Simulation summary

orthorhombic BaYCo4O7 (Cmc21) by r²SCAN -> total magnetic moment per atom 0.07 μ_B/atom
rhombohedral Ta4V3C7 (R-3m) by PET-MAD-S 1.6 (machine-learned potential) -> atomic volume 10.2 Å^3/atom
GaAlN2 (Pm) by LDA (remark: doubtful: it includes the strain energy of another functional's geometry) -> relative total energy (P2/m phase taken as zero) -3.49 meV per atom
Ba2AuSbS4 (Pmmm) by LAK -> mean density of states in a window of roughly ±0.2 eV centred on EF 0.191 states/eV per atom
tetragonal WGe2 (I4/mmm), uniaxial [001] strain of -1.5% by PBE+SOC -> mean density of states in a window of roughly ±0.2 eV centred on EF 0.241 states/eV per atom, mean Fermi velocity ⟨vF⟩ 4.350 10⁵ m/s
hexagonal WMoSe2Te2 (P-6m2), uniaxial [1-100] strain of +0.75% by HSE06@PBE -> theoretical bandgap 1.13 eV
trigonal Si5C4Ge (P3m1) by r²SCAN -> mean density of states in a window of roughly ±0.2 eV centred on EF 0.150 states/eV per atom
Zr2GeSiO8 (I-4), -2% uniaxial strain along [100] by rigid-ion Morse (force field) -> E(ε) − E(0) 4.817 meV per atom, longitudinal stress in uniaxial tension (+) or compression (−) -7.441 GPa
rhombohedral GeSb2Se2Te2 (R3m), uniaxial [11-20] strain of +1% by rev-vdW-DF2 -> mean ε_trans -0.339 %
WSSe, 2D sheet, +3% in-plane biaxial strain by WC -> theoretical Eg (direct) 1.441 eV
monoclinic RuFeS4 (P2/m), under biaxial strain of +1.5% in the (010) plane, other dimensions fixed by SevenNet-l3i5 (machine-learned potential) -> E(ε) − E(0) 6.704 meV per atom, average in-plane normal stress (+ tensile, − compressive) 4.654 GPa
FeI2, sheet, +2.4% biaxial strain in its plane by PBE -> average nearest-neighbor distance 2.857 Å, thickness between the outermost atoms 3.155 Å, shortest I nearest-neighbour distance 2.857 Å, longest I–neighbour distance in the first coordination sphere 2.857 Å
P-AuBr, +1.2% biaxial strain parallel to (001) by PBE+D3(BJ) (remark: without LO-TO splitting) -> top zone-centre optical mode 241 cm-1
orthorhombic Al2AsSbO8 (P222), fixed Al2AsPO8 cell by HSE06@PBE -> theoretical bandgap 4.61 eV
monoclinic GeSi3 (P2/m) by LDA -> unit-cell edge length a 6.669 Å, b 3.857 Å, lattice parameter c 6.671 Å, ρ_calc 3.220 g cm⁻³, average nearest-neighbor distance 2.345 Å, conventional unit cell angle β 109.4 °
tetragonal CaFeF4 (I4/mcm), +1.2% biaxial strain parallel to (001) by PBEsol -> largest local magnetic moment (spin contribution) 3.641 Bohr magnetons, E(ε) − E(0) 1.048 meV per atom, average in-plane normal stress (+ tensile, − compressive) 1.613 GPa
β-Li2BeSiO4, uniaxial [010] strain of +0.75% by HSE06@PBE -> theoretical Eg (direct) 8.173 eV
hexagonal MnTe, uniaxial [0001] strain of -1.5% by PBE -> mean Fermi velocity ⟨vF⟩ 2.716 10⁵ m/s, largest local magnetic moment (spin contribution) 3.973 Bohr magnetons, E(ε) − E(0) 1.025 meV per atom, longitudinal stress in uniaxial tension (+) or compression (−) -0.789 GPa [expt.: unstrained MnTe (NiAs type, P63/mmc): ordered moment = 5 μB (for Mn)]
orthorhombic Na4SSe (Amm2) by PBE -> direction-averaged hole mass mh (harmonic mean) 0.476 m_e
rhombohedral Hf2Zr2SnO10 (R-3m) by MACE-MPA-0 (machine-learned potential) -> incompressibility 242 GPa
orthorhombic La2Co3 (Cmce), uniaxial strain ∥ [100]: +3%, transverse dimensions constant by PBE -> total magnetic moment per atom 0.40 μ_B/atom
trigonal In2PAs (P3m1) by GFN1-xTB (tight binding) -> atomic volume 27.3 Å^3/atom
MgSiN2 (R3m) by LDA -> E_f -1.13 eV per atom
trigonal Ga3AlN2P2 (P3m1) by PET-MAD-S 1.6 (machine-learned potential) (remark: without LO-TO splitting) -> top zone-centre optical mode 642 cm-1